DFT results

With PBEsol on rescaled r2SCAN geometries, we obtain for a self-supporting film (orientation (100), thickness 0.19 nm) of AlMo₃ (Pm3̄n) (1 atomic layer, both faces Al/Mo-terminated) (remark: functionals differ widely on its moments) a maximum magnetic moment per atomic site of 0.52 Bohr magnetons, an algebraically smallest magnetic moment on any atom (largest moment defined as positive) of -0.52 Bohr magnetons and a summed site magnetic moments Σm_i per 3-atom cell of 0.00 Bohr magnetons. Calculations on the gas-phase dissociation guan⁻ → (CH3)2NC(N)NCH(CH3)2⁻ + iPr (parent molecule: the neutral radical of the N,N'-diisopropyl-2-dimethylamidoguanidinato ligand) with ωB97M-V//ωB97X-D3(BJ) (remark: not checked against measurements) yield an energy change on dissociation at 0 K of 3.19 eV.